DFT results

At the r2SCAN level, Sn8AgLa2 in P4/mmm, #123 shows an average Bader charge of La of 1.34 e, an average Bader charge of Ag of -0.29 e and an average Bader charge of Sn of -0.30 e.

According to r2SCAN, Al2Zn15Ca2 in R-3m, #166 has an average Bader charge of Ca of 1.34 e, an average Bader charge of Zn of -0.23 e and an average Bader charge of Al of 0.39 e.